{"compound": "ZrN", "space_group": "P6_3/mmc", "system": "(10-10) surface plane, 11.0 Å thin film", "method": "WC", "remark": "doubtful: it includes the strain energy of another functional's geometry", "surface formation energy [J/m²]": 2.4}
{"compound": "Zr5SiSb3", "space_group": "P63/mcm", "method": "MACE-MPA-0 (machine-learned potential)", "heat of formation [eV atom⁻¹]": -0.8}
{"compound": "AlCoCr2", "space_group": "F-43m", "system": "(110) surface plane, 6.1 Å thin film", "method": "GGA-PBE", "remark": "doubtful", "average nearest-neighbor distance ⟨dNN⟩ [angstrom]": 2.397, "slab thickness d between the centres of the outermost atoms [angstrom]": 4.560, "smallest interatomic separation [angstrom]": 2.343}
{"compound": "Pt4S3Se3Te2", "space_group": "Pm", "method": "revPBE", "mean density of states in a window of roughly ±0.4 eV centred on EF [states/eV per atom]": 0.232}
{"compound": "MgZnTe2", "space_group": "P-4m2", "system": "As substituting for Te, 1 in 16", "method": "GGA-PBE", "a-axis lattice constant [angstrom]": 4.449, "unit-cell edge length c [angstrom]": 6.366, "mean dopant–neighbour distance over the 4 closest atoms [angstrom]": 2.519, "relative change in volume per atom [%]": -1.462}
{"compound": "Ru2Y5", "space_group": "C2/c", "system": "(001) surface plane, 7.1 Å thin film", "method": "PET-OMat-S (machine-learned potential)", "surface formation energy [J/m²]": 1.1}
{"compound": "NaCl", "system": "(001) surface plane, 11.2 Å thin film", "method": "PBE0@PBE", "electron affinity χ [eV]": 1.0, "lab value": "NaCl (Fm-3m): electron affinity 0.5 eV"}
{"compound": "ordered Hf0.25Ti0.75O2", "space_group": "P-4m2", "method": "GGA-PBE", "average volume per atom [Å³/atom]": 10}
{"compound": "2H-WTe2", "system": "freestanding sheet, 1 ML", "method": "LDA", "calculated bandgap [eV]": 1.1, "lab value": "WTe2 (1T', 6-layer polytype): band gap 0.06 eV (quantum spin Hall monolayer on bilayer graphene/6H-SiC, scanning tunneling spectroscopy)"}
{"compound": "AlGa2P3", "space_group": "I-4m2", "system": "neutral P vacancy (next to 2 Al and 2 Ga), 30-atom cell, from the pure elements", "method": "SevenNet-0 (machine-learned potential)", "formation enthalpy [eV]": 3.1}
{"compound": "GaIn5Te6", "system": "freestanding sheet", "method": "PBE+rVV10L", "E_vac − E_VBM [eV]": 5.4}
{"compound": "rhombohedral AlBiO3", "method": "GGA-PBE", "calculated bandgap [eV]": 2.9}
{"compound": "CSi2", "space_group": "P3m1", "system": "C_Si^{0} center (next to 4 C), Si-rich case, periodic cell with 24 atoms", "method": "GGA-PBE", "formation enthalpy [eV]": 3.8}
{"compound": "alpha-cristobalite SiO2", "system": "(001) surface plane, 8.6 Å thin film", "method": "LDA", "E_vac − E_VBM [eV]": 8.1, "lab value": "SiO2 (amorphous): ionisation energy 9.4 eV"}
{"compound": "WS2", "system": "sheet", "method": "GGA-PBE", "calculated largest energy gap near the Fermi level [eV]": 2.034, "calculated energy of the lowest unoccupied state relative to the highest occupied state [eV]": 2.034}
{"compound": "1T-SnS2", "method": "HSE", "calculated lowest direct bandgap [eV]": 2.722, "lab value": "smallest direct gap 2.88 eV (CdI2 type, single crystal, forbidden direct transitions, optical absorption)"}
{"compound": "C", "space_group": "I41/amd", "system": "Ga substituting for C, under -1% of biaxial strain in the (001) plane, 1 in 32", "method": "GGA-PBEsol", "a-axis lattice constant [angstrom]": 2.490, "unit-cell edge length c [angstrom]": 3.669, "mean dopant–neighbour distance over the 4 closest atoms [angstrom]": 1.792, "relative change in volume per atom [%]": 2.875}
{"compound": "MoVS2Se2", "space_group": "P-6m2", "system": "neutral H interstitial, 24-atom cell, from the pure elements", "method": "MACE-MPA-0 (machine-learned potential)", "remark": "doubtful: it includes the strain energy of another functional's geometry", "formation enthalpy [eV]": 0.4}
{"compound": "NbTiH4", "space_group": "R-3m", "system": "V_Ti^{0} center, calculated in a cell of 24 atoms", "method": "r²SCAN", "mean density of states in a window of roughly ±0.4 eV centred on EF [states/eV per atom]": 0.281}
{"compound": "AgO4I", "space_group": "I-42m", "system": "(110) surface plane, 14.7 Å thin film", "method": "GGA-PBEsol", "electron affinity χ [eV]": 6.4}
{"compound": "AgBiO2", "space_group": "R-3m", "method": "GGA-PBEsol", "average volume per atom [Å³/atom]": 18}
{"compound": "HCdOCl", "space_group": "P63mc", "system": "S substituting for Cl, 1 in 8", "method": "MS2", "remark": "doubtful: it includes the strain energy of another functional's geometry", "substitution energy [eV]": 2.8}
{"compound": "MoNbSe4", "space_group": "Cm", "system": "freestanding sheet, 3L", "method": "r2SCAN+D3(BJ)-ATM", "cleavage energy Ecl [J/m²]": 0.4}
{"compound": "PbSnGe2", "space_group": "P3m1", "system": "(11-20) surface plane, 8.9 Å thin film", "method": "PBE+D3", "electron affinity χ [eV]": 4.3}
{"compound": "ordered Sn0.125Ge0.875", "space_group": "P3m1", "method": "r²SCAN", "a-axis lattice constant [angstrom]": 4.083, "unit-cell edge length c [angstrom]": 13.48}
{"compound": "MgCdTe2", "space_group": "P3m1", "system": "As substituting for Te (next to 3 Cd and 1 Mg), 1 in 18", "method": "HSEsol", "remark": "doubtful: the run may have ended in a false, metastable or unconverged electronic or spin state", "calculated largest energy gap near the Fermi level [eV]": 1.744, "calculated energy of the lowest unoccupied state relative to the highest occupied state [eV]": 0.000, "highest spin magnetic moment among all atomic sites [Bohr magnetons]": 0.146}
{"compound": "GaSe", "space_group": "P-6m2", "system": "sheet, 2 layers", "method": "PET-OMat-S+D3(BJ) (machine-learned potential)", "cleavage energy Ecl [J/m²]": 0.3}
{"compound": "NbTaCTe", "space_group": "Imm2", "method": "GGA-PBE", "heat of formation [eV atom⁻¹]": 0.0}
{"compound": "BiSbSeTe2", "system": "freestanding sheet", "method": "GGA-PBEsol", "remark": "doubtful", "electron affinity χ [eV]": 4.5}
{"compound": "delta′-NbN", "system": "(11-20) surface plane, 6.0 Å thin film", "method": "r2SCAN+D3(BJ)", "vacuum work function [eV]": 3.8, "lab value": "NbN (phase not stated): work function 3.92 eV"}
{"compound": "NbZrTa2HfC5", "space_group": "Imm2", "system": "(010) surface plane, 6.8 Å thin film", "method": "GGA-PBEsol", "average nearest-neighbor distance ⟨dNN⟩ [angstrom]": 2.187, "slab thickness d between the centres of the outermost atoms [angstrom]": 4.656, "smallest interatomic separation [angstrom]": 2.062}
{"compound": "BiSbSe2Te", "space_group": "P2/m", "method": "PBE+D3(BJ)", "electron effective mass [mₑ]": 0.11}